Computed values

[HSE06-D3(BJ)//r²SCAN+rVV10] α-AlF₃(112̄0) surface, reaction Al* + F* + Zn(C2H5)2(g) → Al(C2H5)* + ZnF(C2H5)(g) at a top Al atom (originally bonded to 5 F), simulation cell with a 1.39 nm² cross-section parallel to the surface (remark: not checked against measurements): ΔE of ligand uptake = 0.52 eV
[RPBE//r²SCAN+rVV10] GaF3(01-12) with one added GaF3 unit, reaction Ga* + F* + SiBr4(g) → GaBr* + SiFBr3(g) at the added Ga atom (originally bonded to 6 F), 2.01 nm² cell (remark: not checked against measurements): ΔE of ligand uptake = -0.93 eV